gaseous CoCl2(NH2), name: amidodichlorocobalt / binary-encounter-Bethe (BEB) theory on Hartree-Fock orbitals with an ωB97M-V threshold (remark: not checked against measurements; Hartree-Fock's electronic state differs from DFT's, so it's rougher) / total EI cross section (12 eV) 0.337 Å² / total EI cross section (15 eV) 1.98 Å² / total EI cross section (20 eV) 4.48 Å²
cubic BAs in F-43m, #216, Be–vacancy complex (BeB–VAs), charge 0, atom: Be with 3 As at 2.18 Å, part of the defect / HSE06 ΔSCF on r²SCAN geometries (remark: such values missed their lab check, which had only other elements; one k-point can split like atoms by about 0.3 eV) / Be 1s XPS chemical shift vs. Be on the B site (q = -1) 1.79 eV
bare Ta(110), B atom (in BCl2; bonded to 2 Cl, and to 3 Ta of the surface) of the adsorbed product of the step BCl3 → BCl2* + Cl*, coverage 0.81 per nm² / RPBE ΔSCF on r²SCAN+rVV10 geometries (remark: not checked against measurements; the product may have lower forms) / shift in B 1s core ionisation energy (binding energy plus adsorbate-free surface work function) relative to boron attached to 3 Cl in BCl₃ gas -5.46 eV
gas-phase protolysis SiCl(CH₃)₂(N(CH₃)₂) + HCl → SiCl₂(CH₃)(N(CH₃)₂) + CH₄ / CCSD(T)//ωB97X-D3(BJ) / ΔH_rxn at 298 K -95.7 kJ/mol
corundum (Al₂O₃), Cr incorporated on the Al sublattice (CrAl), charge -1, 4 unpaired electrons, no free-carrier scattering, 1e20 defects/cm³ / r²SCAN + T-matrix and Boltzmann transport (remark: this method missed its lab check on dopants that give free carriers; the defect's scattering is probably a little low; leaves out scattering by the defect's spin or reorientation) / average defect scattering rate of 2 THz phonons from the force-constant difference alone 4.5 ns⁻¹ / average defect scattering rate of 3 THz phonons from the force-constant difference alone 46 ns⁻¹ / average defect scattering rate of 4 THz phonons from the force-constant difference alone 190 ns⁻¹ / average defect scattering rate of 6 THz phonons from the force-constant difference alone 83 ns⁻¹ / average defect scattering rate of 8 THz phonons from the force-constant difference alone 92 ns⁻¹ / average defect scattering rate of 12 THz phonons from the force-constant difference alone 110 ns⁻¹
Y-doped m-ZrO₂ (P21/c), 12.5 cat% Y, with 3.12% compensating O vacancies, clamped to the polar phase's (001) plane at 0% biaxial strain, in its own lowest orientation, one quasi-random Zr28Y4O62 cell / HSE06 on r²SCAN+rVV10 geometries (remark: not checked against measurements; a more distorted form of the stress-free polar phase is lower) / film energy relative to the polar orthorhombic phase (Pca2_1) film -44.8 meV per formula unit
HfO2 in Pca21, Ta on Hf's site next to Y on Hf's site, charge -1, spin 1/2, about C1 symmetry, nucleus: Y with 7 O at 2.19 to 2.35 Å, part of the defect, 3.7 Å from the atom with the most spin / PBEsol on HSE06 geometries (remark: the electron may be partly the host's own) / net spin within the atom's Voronoi cell 0.001 electrons
Ge(111) with a monolayer of H (one on each outermost Ge atom), etch step (*Ge)SiI3 + H2O(g) → *GeH + SiI3(OH)(g) (H2O breaking the last Si-Ge back bond), 1.25 nm² cell / RPBE//r²SCAN+rVV10 (remark: not checked against measurements) / adsorption energy of the pre-reaction complex (negative if exothermic) 0.09 eV / reaction energy from separated reactants to separated products -0.94 eV / adsorbed product complex energy with respect to the isolated reactants -0.73 eV / desorption energy of the gas-phase product -0.21 eV
amorphous SiO2 with 4.1 F per nm², etch step (*O)2SiF2 + ClF3(g) → (*O)SiF3 + *OClF2 (ClF3 breaking the Si-O back bond), at the Si that starts bonded to F at 1.56, F at 1.58, O at 1.60 and O at 1.61 Å, whose 1.61 Å bond breaks, 1.45 nm² cell / r²SCAN+rVV10 (remark: one patch of a glass that a learned potential made; one site of one small amorphous model; the surface is metastable, as it has a lower form; charges from the smooth valence density) / AIM atomic charge of the reacting O at the TS geometry -1.45 e / AIM atomic charge of the reacting Si at the TS geometry 3.29 e / AIM atomic charge of the reacting Cl at the TS geometry 1.29 e / AIM atomic charge of the reacting F at the TS geometry -0.72 e
Ga vacancy near the Al₂O₃/As-terminated In₀.₅Ga₀.₅As(001) interface, 5.4 Å into the In0.5Ga0.5As from interface 1, the upper As-terminated (001) face of In0.5Ga0.5As against Al2O3 / HSE06 (remark: one site in one model; a metastable level; the defect moves or rebonds away from this site; this method missed its lab check) / defect transition level (+3/+2) above E_V of In₀.₅Ga₀.₅As 0.12 eV / defect transition level (0/-1) above E_V of In₀.₅Ga₀.₅As 0.36 eV
amorphous In-Zn-O with In:Zn = 2:1, O atom (bonded to 3 In and 1 Zn; 3.64 Å from the defect) at an O vacancy holding two H (charge 0; as two H on metals; the missing O was bonded to 4 In; nearest metals In at 2.1 Å, In at 2.3 Å, In at 2.4 Å, In at 2.8 Å and Zn at 3.7 Å) / r2SCAN (remark: not checked against measurements; a learned potential made the glass; with the core hole its sign may differ) / O 1s binding energy shift in the initial-state approximation, relative to the O mean in the pristine film 0.17 eV / defect-induced initial-state shift in the O 1s binding energy of the same atom -0.05 eV
the aqueous cleavage of the Si-Si bond of Si(OH)F-Si on an edge of a ten-atom cage cut from silicon and capped with H, as on a (100) face (a cluster model of silicon) by water (helped by H3PO4), 3 further explicit waters, etchant at 1 mol/L, associative path / ωB97M-V/SMD//B3LYP-D4 (remark: this method missed its lab check) / Gibbs energy of activation at 25 °C taken as the largest increase from the reactants or any preceding minimum 83.9 kJ/mol / log10 of the pseudo-first-order Eyring rate constant per bond in s⁻¹ at 25 °C and 1 mol/L etchant -1.9 / log k_2 (Eyring, per bond, k_2 in M⁻¹ s⁻¹, 25 °C, infinite dilution) -1.9
oxidative attack of HO₂⁻ on the Si–Si bond of the Si(SiH₃)F₂–SiH₃ cluster model of Si in water, 6 further explicit waters, etchant at 1 mol/L, multistep oxidation / ωB97M-V/SMD//B3LYP-D4 (remark: this method missed its lab check) / relative electronic energy of the pre-reactive complex (separated reactants set to zero) -38.4 kJ/mol / first-intermediate (adduct) electronic energy relative to the free reactants -53.9 kJ/mol / electronic energy of the second transition state (hydrogen transfer) with respect to the isolated reactants -41.3 kJ/mol / relative electronic energy of the second intermediate (adduct, separated reactants set to zero) -108.2 kJ/mol / electronic energy of the third transition state relative to the separated reactants (Si-O forms, Si-Si breaks, O-O breaks and H transfer) -68.9 kJ/mol / ΔE_elec of the product complex vs. separated reactants -665.7 kJ/mol
h-BN in P6₃/mmc, #194, Si–vacancy complex (SiB–VN), at the measured lattice, charge -1, spin 1/2, about C2 symmetry, nucleus: B with 3 N at 1.45 to 1.48 Å, 3.58 Å from the atom with the most spin / DD-PBE0 on HSE06 geometries / isotropic hyperfine parameter a for ¹¹B 0.99 MHz / axial part b of the boron-11 hyperfine tensor (where A∥ = a + 2b) 1.15 MHz / boron-11 quadrupole coupling constant (QCC) 3.60 MHz / net spin within the atom's Voronoi cell 0.017 electrons
carbon-bridged OSG (SiCOH) with bridging CH₂:O = 1:3 (model Si₃₂C₁₆O₄₈H₃₂), reaction Si-C + HBr → Si-Br + H-C of one molecule with one Si-C bond, at one 1.84 Å bond picked as typical, with the attacked Si bonded to 3 O and 1 C, and the leaving C to 2 H and 2 Si at angles of 110°, 110° and 110° to the bond, at the transition state / r²SCAN+rVV10 (remark: the glass is a bond-switching model) / Bader charge on the attacked Si atom 3.13 e / q_Bader(leaving C) -0.82 e / Bader effective charge of the Br atom originating from the molecule -0.70 e / Bader charge of the transferred hydrogen -0.09 e
aqueous-phase Ge–Ge cleavage reaction of Ge(OH)F₂-GeH₃ (a cluster model for Ge) with F⁻, 3 further explicit waters, etchant at 1 mol/L, associative path / ωB97M-V/SMD//B3LYP-D4 (remark: this method missed its lab check) / Gibbs free energy of the product complex relative to the separated reactants at 25 °C -7.8 kJ/mol
zincblende CdTe, Ag incorporated on the Cd sublattice (AgCd), in the growth that favours it most, with chemical potentials relative to the elements of -0.12 eV for Ag and -1.03 eV for Cd / r²SCAN+rVV10 with HSE06 band edges (remark: not checked against measurements) / defect formation energy at the valence band maximum (q = 0) 0.94 eV / defect formation energy at the valence band maximum (q = -1) 1.12 eV / E_form (E_F at midgap) 0.33 eV
*Co(CH₂CHCH₂)(CO)₃ decomposition to *Co(CO)₃ + *CH₂CHCH₂ over the Si-terminated (111) facet of CoSi₂ already covered by 6.1 Co adatoms per nm², 1.49 nm² cell / RPBE//rev-vdW-DF2 (remark: a bond is so stretched that an adsorbate may be little more than its pieces; the barrier may be far too high, as the path may not begin at the reactant's lowest pose; a lower path, on which other bonds change too, may exist; only an estimate, as no saddle converged) / barrier height from the adsorbed reactant to the transition state 1.21 eV
cyclo[CH₂CH₂CH₂CHCH](ads) on HfN(100), Hf/N-terminated / detailed balance with unit sticking on r²SCAN+rVV10//rev-vdW-DF2 (remark: the same calculation in rev-vdW-DF2 missed its lab check on binding energies) / log10 of the thermal desorption rate constant k_des in s⁻¹ at 200 °C 0.4 / log10 of the thermal desorption rate constant k_des in s⁻¹ at 300 °C 3.4 / log10 of the thermal desorption rate constant k_des in s⁻¹ at 400 °C 5.5
hydroxylated β-Ga2O3(010), with 5.8 terminal OH and 5.8 bridging OH per nm², surface O atom (bonded to 2 Ga, and to Ga of the adsorbate; 1.8 Å below the adsorbate-free surface's top heavy atom) beside the adsorbed product of the step O-GaEt2* + N2O → O-GaEt(OEt)* + N2 (earlier: GaEt3 binds at O-H and loses Et as C2H6), coverage 0.73 per nm² / r²SCAN on r²SCAN+rVV10 geometries (remark: the product may have lower forms) / atoms-in-molecules (AIM) charge on O in the ground state -1.29 e / Bader charge of O with the core hole (hole charge included) -0.78 e
tantalum at the coincidence-lattice interface between Ru(0001) and the N-terminated (000-1) face of wurtzite-structure AlN, one solute atom per 0.76 nm², matched at 4:3 surface cells, rotated by 30°, AlN strained by 0.5% and 0.5% / r2SCAN (remark: not checked against measurements; an idealized interface, with no sites tried inside the AlN) / ΔE_seg for the most stable segregation site, bulk Ru substitutional reference (negative = attractive) -1.47 eV
diamond cubic Si in Fd-3m, #227, S–Sb complex (SSi–SbSi), charge 0, spin 1/2, about C3v symmetry, nucleus: Sb with 3 Si at 2.54 Å, part of the defect, 3.87 Å from the atom with the most spin / HSE06 (remark: the cell is far too small for this state; rough, as it's sensitive to the k-mesh; the isotropic part lacks core polarization) / A_iso(¹²¹Sb) 288 MHz / axial component (A∥ − A_iso)/2 of the antimony-121 hyperfine tensor 1.17 MHz
quartz-type GeO₂, P incorporated on the Ge sublattice (PGe), charge +1, C2 symmetry, local vibrational mode: the 8th highest of 9, in a phonon gap / r2SCAN (remark: its lab check passed, but had no case like this) / harmonic vibrational frequency 405 1/cm
gaseous NbCl5(PH3), name: pentachloro(phosphine)niobium / binary-encounter-Bethe (BEB) theory on G0W0 levels//ωB97X-D3(BJ) (remark: not checked against measurements) / Maxwellian electron-impact ionization rate coefficient at T_e = 2 eV 5.8e-16 m³/s / Maxwellian electron-impact ionization rate coefficient at T_e = 3 eV 5.5e-15 m³/s / Maxwellian electron-impact ionization rate coefficient at T_e = 5 eV 3.8e-14 m³/s / Maxwellian electron-impact ionization rate coefficient at T_e = 10 eV 2e-13 m³/s